Calculated properties

1. amorphous SiO2 surface bearing 4.1 OH groups per nm², reaction [C4H10O3P]* + Ru(tmm)(CO)3 → [C4H10O3P]Ru(tmm)(CO)2* + CO (Ru(tmm)(CO)3 = tricarbonyl(trimethylenemethane)ruthenium) at a full inhibitor layer of butylphosphonic acid (bound by BuPO3H2 + OH* → PC4H10O3* + H2O; 3.4 per nm²), 1.45 nm² of surface per supercell: r²SCAN+rVV10 (remark: not checked against measurements; an unconfirmed saddle; one patch of a glass that a learned potential made; the slab has a lower form) apparent barrier (transition state vs. separated reactants) 1.12 eV, ETS − EIS, with the adsorbed state as initial state (IS) 1.89 eV